{"formula": "W solute at the hcp Ru Σ7 (0001) twist grain boundary", "case": "one solute atom per 1.33 nm²", "xc": "GGA-PBEsol", "remark": "the same calculation in r2SCAN missed its lab check", "segregation energy at the most stable site, relative to a substitutional site in bulk Ru (negative = favorable segregation) [eV]": -0.17}